According to DD-PBE0 on HSE06 geometries, the (v_O–Nb_Zr) defect complex in baddeleyite (zirconia) (charge 0, spin 1/2, on the O site with 4 Zr at a mean 2.21 Å, about C1 symmetry, nucleus: Zr with 6 O at 2.03 to 2.31 Å, 3.35 Å from the atom with the most spin) (remark: not checked against measurements) has a ⁹¹Zr nuclear quadrupole coupling constant (NQCC) of -28.8 MHz.
At the r2SCAN on HSE06 geometries level, C on O's site next to Sr on Hf's site in HfZrO4 [Pc] (polar orthorhombic phase, Hf and Zr in alternate (001) planes, charge +1, spin 1/2, on the O site with 2 Hf and 2 Zr at a mean 2.19 Å, about C1 symmetry, nucleus: Zr with 7 O at 2.01 to 2.31 Å, 3.26 Å from the atom with the most spin) (remark: this charge is never the stable one) shows a ⁹¹Zr nuclear quadrupole coupling constant (NQCC) of -41.4 MHz and a Voronoi atomic spin population ρ of 0.013 electrons.